## La4SbP2Se (P2/m)
HSE06 results
B0: 71 GPa

## Li2TlGaSe4 (Aem2)
PET-OMAD-S (machine-learned potential) results
B0: 32 GPa

## Sn5GeSe6 (C2/m)
MACE-MPA-0 (machine-learned potential) results
B0: 48 GPa

## Ba2TiMoO6 (Fm-3m)
r2SCAN results
B0: 184 GPa

## AgAuSnO2 (C2/c)
r2SCAN results
B0: 63 GPa

## Ga2Al2As3Sb (P3m1)
PET-OMat-S (machine-learned potential) results
B0: 56 GPa

## Rn (P6_3/mmc)
rVV10 results
B0: 7 GPa

## Hf5Ru3 (P4/mmm)
PET-OMAD-S (machine-learned potential) results
B0: 152 GPa